Simulation summary

- Cs2RbRhO2 [Pnnm]: r2SCAN+rVV10 energy above hull 52 meV/atom, cohesive energy 3.36 eV/atom, density 4.99 g/cm³
- Hf4Ti2Al3N3 [C2/c]: r2SCAN mean Bader basin volume (Hf) 14.3 Å³, mean Bader basin volume (Ti) 10.4 Å³, mean Bader basin volume (Al) 21.4 Å³, mean Bader basin volume (N) 11.6 Å³
- Tl₃Nd₂HoS₆ [C2/m, No. 12]: r2SCAN+rVV10 shifted to the HSE06 gap refractive index at 589 nm (along b) 2.76, refractive index at 589 nm (along a) 2.76, refractive index at 589 nm (perpendicular to the ab plane) 2.82
- Ti₂MnCo₉ [R3m, No. 160]: r2SCAN site moments (Mn) 3.34 μB
- PdCu₆Sn [P6̄m2, No. 187]: r2SCAN states at the Fermi level per eV per atom of its element (Pd 4d) 0.25, states at the Fermi level per eV per atom of its element (Cu 3d) 0.087, states at the Fermi level per eV per atom of its element (Sn 5s) 0.070, states at the Fermi level per eV per atom of its element (Sn 5p) 0.40
- Ru₆Al₅Si [Cmmm, No. 65]: r2SCAN elastic constant (C44) 135 GPa, elastic constant (C55) 134 GPa, elastic constant (C66) 109 GPa
- silver thioarsenate (Ag₃AsS₄) [I4̄2m, No. 121]: r2SCAN mean Bader basin volume (Ag) 22.2 Å³, mean Bader basin volume (As) 15.0 Å³, mean Bader basin volume (S) 25.1 Å³
- WMn8Ru3 [P3m1]: r2SCAN resistivity times mean free path along worst axis 53.4 ×10⁻¹⁶ Ω m²
- SrPb₂CdF₈ [Pmmm, No. 47]: r2SCAN electron mass (along a) 0.53 m_e, electron mass (along b) 0.56 m_e, electron mass (along c) 0.62 m_e
- Cu3Au-type Mn₃Ge: r2SCAN electrons per atom (filled shells, Mn 3d) 5.7, band centre from the Fermi level (filled shells, Mn 3d) -2.69 eV, electrons per atom (filled shells, Ge 4s) 1.5, band centre from the Fermi level (filled shells, Ge 4s) -9.57 eV, electrons per atom (filled shells, Ge 4p) 3.4, band centre from the Fermi level (filled shells, Ge 4p) -3.97 eV
- C2H7N4O5PZn [P21/c]: r2SCAN+rVV10 bulk over shear modulus 2.40, longitudinal sound speed 4.87 km/s, transverse sound speed 2.52 km/s, mean sound speed 2.82 km/s, Debye temperature 408 K, minimum lattice thermal conductivity 1.3 W/(m K)
- Na3IrCl7 [Cm]: r2SCAN+rVV10 nearest neighbours (Ir–Cl) 2.31 Å, nearest neighbours (Na–Cl) 2.58 Å
- C₁₁H₉Cl₂NO₂ [P1̄, No. 2]: r2SCAN+rVV10 calculated band gap 3.06 eV
- YbTc₂O₈ [P3̄m1, No. 164]: r2SCAN+rVV10 field gradient Vzz (Tc) 5.43 ×10²¹ V/m², field gradient's asymmetry (Tc) 0.00, quadrupole coupling size (Tc) 16.9 MHz, highest NQR line (Tc) 2.82 MHz
- CsGeH [P2₁/m, No. 11]: r2SCAN+rVV10 nearest neighbours (Ge–H) 1.60 Å, nearest neighbours (Cs–H) 2.86 Å
- BaGa7 [C2/m]: r2SCAN electrons per atom (filled shells, Ba 5p) 5.9, band centre from the Fermi level (filled shells, Ba 5p) -14.22 eV, electrons per atom (filled shells, Ga 4s) 1.1, band centre from the Fermi level (filled shells, Ga 4s) -6.36 eV, electrons per atom (filled shells, Ga 4p) 2.1, band centre from the Fermi level (filled shells, Ga 4p) -3.75 eV